DFT results

Formula, Symmetry, Theory, Remark, net magnetization [μ_B/atom]
Rb2CoSe2, "Ibam, orthorhombic", r²SCAN, -, 0.00
Fe(SeO4)(OH), "Cc, monoclinic", r²SCAN+U, -, 0.00
CaRu2O6, "Pmn21, orthorhombic", r²SCAN, -, 0.00
Cs3FeO4, I222, r²SCAN+U, the magnetic order is undecided, 0.00
U3N2Po2, "I4/mmm, tetragonal", GGA-PBE, -, 1.14
Gd4Rh7Pb6, "Im-3m, cubic", r²SCAN, -, 1.70
KPdSe, "P63/mmc, hexagonal", r²SCAN, -, 0.00
Rb5AuSn4, Cm, r²SCAN, -, 0.00
Sr5V2P2O6, "P63/mmc, hexagonal", r²SCAN+U, -, 0.00
CsSbXeCl6, F-43m, r²SCAN, -, 0.00
fluorite-type PtAl2, Fm-3m, r²SCAN, -, 0.00
CoVO(PO4), C2/c, GGA-PBEsol, -, 0.12
Rb4BeP2, "R-3m, rhombohedral", r²SCAN, -, 0.00
NaAgTiF6, P-31c, r²SCAN, -, 0.00
Ir3BeB2, P63/mmc, r²SCAN, -, 0.00
Bi2ZnTiO6, "Cm, monoclinic", vdW-DF3-opt2, -, 0.00
Ni9O8F2, "C2/m, monoclinic", r²SCAN+U, -, 0.95
CaOsSi, "P4/nmm, tetragonal", r²SCAN, -, 0.00
Ca10Mn2N7, "P-3m1, trigonal", r²SCAN, -, 0.00
Ta2VRu3, "C2/m, monoclinic", GGA-PBE, -, 0.00
Zr2Ta3B14, "Amm2, orthorhombic", r²SCAN, -, 0.00
Rb2KAu6, P4/mmm, r²SCAN, -, 0.00
CsCuHfSe3, Cmcm, r²SCAN+rVV10, -, 0.00
Nb7O12, "R-3, rhombohedral", r²SCAN, -, 0.05